Computed values

formula	case	functional	remark	result
Si-O bond-breaking step in the etching of borosilicate glass by aqueous F⁻ (cluster model Si(OH)3-OB(OH)2)	microsolvated by 3 extra waters, 1 mol/L etchant, associative route	ωB97M-V/SMD//B3LYP-D4	this method missed its lab check	effective activation Gibbs energy at 25 °C (maximum rise above the lowest preceding minimum, reactants included) 45.3 kJ/mol; lg(k/s⁻¹) per bond from Eyring theory at 25 °C and c(etchant) = 1 mol/L 4.9; log k2 (Eyring, per bond, k2 in M⁻¹ s⁻¹, 25 °C, infinite dilution) 4.9
H3PO4-assisted Si-N hydrolysis step in aqueous etching of SiCN (modeled by the Si(NH2)3-NHCH3 cluster)	extra explicit waters: 3, etchant: 1 M, mechanism: associative, path: alternative to the lowest found	ωB97M-V/C-PCM//B3LYP-D4	this method missed its lab check; ωB97M-V's Si-N barriers are far below those from measured etch rates	effective activation Gibbs energy at 25 °C (maximum rise above the lowest preceding minimum, reactants included) 53.2 kJ/mol
aqueous cleavage of the In-O bond of [In(OH)3-OSi(OH)3]⁻ (a cluster model of a silicate of In) by F⁻	with 3 more explicit water molecules and 1 mol dm⁻³ etchant, entering group attaches to the metal first, not the most favourable route found	PBE0-D3(BJ)/SMD//B3LYP-D4	this method missed its lab check; continuum solvation is poor at so high a charge; the metal has fewer neighbors than in many solids, so may react far more easily than its film; the metal may hold too few waters; ωB97M-V's barriers on metals are below measured ones; forms with a further bridge, which can be much lower, were left out	effective activation Gibbs energy at 25 °C (maximum rise above the lowest preceding minimum, reactants included) 44.0 kJ/mol
cleavage of the Ge-H bond in Ge(GeH3)3-H (Ge cluster model) by aqueous OH⁻	3 additional explicit water molecules, 1 M etchant, direct pathway without an adduct, not the lowest path found	ωB97M-V/SMD//B3LYP-D4	this method missed its lab check; ωB97M-V's barriers for Ge and SiGe are far above those from measured etch rates	effective activation Gibbs energy at 25 °C (maximum rise above the lowest preceding minimum, reactants included) 131.7 kJ/mol
aqueous cleavage of the B-N bond of B(OH)2-NHB(NH2)2 (a cluster model of boron nitride) by F⁻	extra explicit waters: 3, etchant: 1 M, mechanism: associative, path: alternative to the lowest found	DLPNO-CCSD(T)/CBS//B3LYP-D4 plus ωB97M-V/SMD solvation	this method missed its lab check	effective activation Gibbs energy at 25 °C (maximum rise above the lowest preceding minimum, reactants included) 84.6 kJ/mol
hydrolytic cleavage of the gallium–phosphorus bond of the GaP model compound Ga(OH)2(H2O)-PH2 by H2O in an aqueous medium	no further explicit waters, etchant at 1 mol/L, hydrolysis	LC-ωPBE-D3(BJ)/SMD//B3LYP-D4	this method missed its lab check; the metal has fewer neighbors than in many solids, so may react far more easily than its film; the metal may hold too few waters; ωB97M-V's barriers on metals are below measured ones	effective activation Gibbs energy at 25 °C (maximum rise above the lowest preceding minimum, reactants included) 74.0 kJ/mol; per-bond log10 TST rate (rate in s⁻¹) in water alone at T = 25 °C -0.2
aqueous cleavage of the Si-Si bond of SiH3-SiH3 (a cluster model of silicon) by F⁻ with NH4⁺	extra explicit H2O: 3, etchant: 1 mol/L, preassociated, mechanism: associative	ωB97M-V/SMD//B3LYP-D4	this method missed its lab check; rough, as its top isn't a saddle	effective activation Gibbs energy at 25 °C (maximum rise above the lowest preceding minimum, reactants included) 89.8 kJ/mol; base-10 logarithm of the per-bond Eyring rate in s⁻¹ at 25 °C and a pre-associated etchant concentration of 1 mol L⁻¹ -2.9
HCl-induced Si–Si bond scission in the silicon model cluster SiH2(SiH3)–SiH3 in the aqueous phase	3 additional explicit water molecules, 1 M preassociated etchant, direct pathway without adduct formation	r2SCAN-D4/SMD//B3LYP-D4	this method missed its lab check	effective activation Gibbs energy at 25 °C (maximum rise above the lowest preceding minimum, reactants included) 133.0 kJ/mol; base-10 logarithm of the per-bond Eyring rate in s⁻¹ at 25 °C and a pre-associated etchant concentration of 1 mol L⁻¹ -10.5
aqueous cleavage of the Si-N bond of SiF2-NH in the ring SiF2NH(SiH2NH)2 (a cluster model of silicon nitride) by water	3 additional explicit water molecules, pure water, associative mechanism	LC-ωPBE-D3(BJ)/SMD//B3LYP-D4	this method missed its lab check; ωB97M-V's Si-N barriers are far below those from measured etch rates	effective activation Gibbs energy at 25 °C (maximum rise above the lowest preceding minimum, reactants included) 54.5 kJ/mol; per-bond log10 TST rate (rate in s⁻¹) in water alone at T = 25 °C 3.2
Si(OSiH3)3–OSiH3 + H3O⁺(aq) (Si–O acid hydrolysis, SiO2 cluster model)	microsolvated by 3 extra waters, 1 mol/L etchant, associative route	r2SCAN-D4/SMD//B3LYP-D4	this method missed its lab check; the vibrations don't confirm a saddle; probably too high, as the hydronium must stay beside the bond	effective activation Gibbs energy at 25 °C (maximum rise above the lowest preceding minimum, reactants included) 98.8 kJ/mol; lg(k/s⁻¹) per bond from Eyring theory at 25 °C and c(etchant) = 1 mol/L -4.5
Si–Sn bond cleavage in SiH3-SnH3 (a cluster model of SiGeSn) by HF in aqueous solution	microsolvated by 3 extra waters, 1 mol/L etchant, associative route	ωB97M-V/SMD//B3LYP-D4	this method missed its lab check; rough, as its top isn't a saddle	effective activation Gibbs energy at 25 °C (maximum rise above the lowest preceding minimum, reactants included) 78.0 kJ/mol; lg(k/s⁻¹) per bond from Eyring theory at 25 °C and c(etchant) = 1 mol/L -0.9; log k2 (Eyring, per bond, k2 in M⁻¹ s⁻¹, 25 °C, infinite dilution) -0.9
aqueous cleavage of the Si-C bond of Si(OH)3-CH2Cl (a cluster model of a low-k film, as made or after a plasma) by acid hydrolysis with H3O⁺	direct reaction in 1 M etchant without forming an adduct, 3 extra explicit solvent waters	ωB97M-V/C-PCM//B3LYP-D4	this method missed its lab check; probably too high, as the hydronium must stay beside the bond	effective activation Gibbs energy at 25 °C (maximum rise above the lowest preceding minimum, reactants included) 198.5 kJ/mol; lg(k/s⁻¹) per bond from Eyring theory at 25 °C and c(etchant) = 1 mol/L -22.0